Computed values

alpha-quartz SiO2 (space group P3221), interstitial Cu, net spin 1 μB at charge 0 and 0 μB at charge -1, in a metastable form at charge 0 by HSE06 (remark: one charge is never the lowest (negative U); such values missed their lab check) → relaxation energy (charge 0, from the geometry of charge -1) 1.12 eV, Huang Rhys factor (charge 0, from the geometry of charge -1) 38, effective phonon energy (charge 0, along the 0/-1 configuration coordinate) 22 meV, relaxation energy (charge -1, from the geometry of charge 0) 1.20 eV, Huang Rhys factor (charge -1, from the geometry of charge 0) 45, effective phonon energy (charge -1, along the 0/-1 configuration coordinate) 21 meV
amorphous In-Ga-Zn-O (In:Ga:Zn = 2:1:3), O atom (bonded to 2 In and 1 Ga; 2.87 Å from the defect) at an O vacancy holding one H (charge -1; as H on metal; the missing O was bonded to 1 In, 1 Ga and 2 Zn; nearest metals In at 1.9 Å, Ga at 1.9 Å, Zn at 2.4 Å, Zn at 2.4 Å and Zn at 3.4 Å) by LAK on r2SCAN geometries (remark: such values missed their lab check; a learned potential made the glass; it may ionize in a larger cell; metals trap two of the electrons, and in HSE06 such forms are almost never as stable as charge +1) → quadrupole coupling C_Q of ¹⁷O 4.10 MHz
single Cl-for-O substitution in an amorphous oxide with cation composition In:Ga:Zn = 2:1:2, first coordination shell of the O site before defect formation: Ga 1.94 Å, Zn 1.98 Å, Zn 1.99 Å, In 2.22 Å by HSE06 (relaxed in HSE06) (remark: a learned potential made the glass; not checked against measurements; one site in one model) → reaction energy of filling the O vacancy (negative if favourable) (from ½Cl2, charge 0 when empty and +1 when filled, Fermi level at the conduction band minimum) -2.10 eV
rutile TiO2 with 1 Nd for Ti and 1 interstitial H in 8 formula units, lowest arrangement found, stress-free, space group P1, the ideal rutile cell's axes a ≤ b by PBEsol on r2SCAN+rVV10 geometries (remark: not checked against measurements; the rutile cell is partly reconstructed) → mean Born effective charge of O along a -2.68 e, mean Born effective charge of O along b -2.65 e, mean Born effective charge of O along c -3.15 e, mean Born effective charge of H along a 0.90 e, mean Born effective charge of H along b 0.41 e, mean Born effective charge of H along c 0.31 e
La_Al in the Mo(110)/a-Al2O3/Mo(110) stack with 6.2 excess O per nm², interface 2, a-Al2O3 side, 9.1 Å from the electrode's surface plane, site bonded to 4 O, 8.9×10¹³ /cm² by r2SCAN (remark: one site in one model; the defect moves or rebonds away from this site) → charge state at the electrode's Fermi level 0.00 e, number of Bader electrons that the electrode gains from the defect 0.03, Bader charge of the La atom 2.14 e, length of the La atom's shortest bond, to O 2.31 Å
amorphous In-Ga-Zn oxide (In:Ga:Zn = 1:1:2), In atom (bonded to 5 O; 3.35 Å from the defect) at an O vacancy (charge +2; the missing O was bonded to 2 Ga and 1 Zn; nearest metals Ga at 1.7 Å, Zn at 1.9 Å, Ga at 1.9 Å, Zn at 3.3 Å and In at 3.3 Å) by r2SCAN (remark: not checked against measurements; a learned potential made the glass; the structure isn't a minimum in HSE06; includes a lasting rearrangement of the glass; without the cell's charged background, about 0.2 eV higher per unit of positive charge; with the core hole its sign may differ) → initial-state In 1s binding-energy shift (relative to its element's mean in the defect-free film) 0.06 eV, initial-state In 1s binding-energy shift (relative to the same atom without the defect) 0.02 eV
gas-phase adduct of Al(CH3)2Cl with SiH2Cl2 preceding the silylation step that forms Al(SiHCl2)(CH3)Cl and CH4, spin singlet by ωB97X-D3(BJ) → entropy at 298 K and 1 bar relative to the separated reactants -158.0 J/(mol K), Al-Cl distance (additional bond between the two reactants) 2.55 Å, Al-Cl Mayer bond order (additional bond between the two reactants) 0.32, total Hirshfeld charge on the first reactant's atoms -0.17 e
reaction IrF6(g) + 3/2 CH3OH(g) → Ir(s) + 3/2 CO(g) + 6 HF(g), per Ir atom deposited by CCSD(T) with measured sublimation enthalpies → reaction enthalpy at 298 K -6.48 eV